First-principles data

According to r²SCAN+U, Ca2NiMnCm2O8 (Cm) has a spacing between the uppermost valence band and the next one of like spin of 0.05 eV.
According to r²SCAN shifted to the HSE06 gap, Cs3TcF7 (P4/mbm) has a n(E ⊥ c) at 589 nm of 1.56 and a refractive index n in the crystallographic c direction at λ = 589 nm of 1.57.
According to r²SCAN with spin–orbit coupling, Rb4AgAuP2 (C2/m) has a hole-band spin splitting of 0.00 meV, a linear-in-k valence-band spin-splitting parameter of 0.00 eV Å, a CB spin splitting of 0.00 meV and a spin-splitting parameter α of the conduction band of 0.00 eV Å.
At the r2SCAN level, Fe2As3Te (Pm) shows a ΔHf of -0.1 eV/atom.
At the r2SCAN level, Cr2Rh9Pd (P4/mmm) shows a saturation magnetic polarisation Js of 0.16 T and a spin polarisation at the Fermi level of 29 %.
According to r2SCAN, AgNiCo4S8 (F-43m) has a number of 4d electrons per silver atom in filled states of 9.6, an occupied Ag 4d band centre relative to EF of -4.54 eV, a number of 3d electrons per nickel atom in filled states of 8.6, an occupied Ni 3d band centre relative to EF of -2.35 eV, a number of 3d electrons per cobalt atom in filled states of 7.7 and an occupied Co 3d band centre relative to EF of -1.93 eV.
At the r2SCAN level, NiPt3Ag2 (P-3m1) shows a N(EF) with SOC of 0.62 per eV per atom.
According to r²SCAN+rVV10, ZnSn2Bi (R3m) has a lightness in the CIE L*a*b* color space of 88, a CIELAB a* of 5, a b* value of -2 and a C* of 6.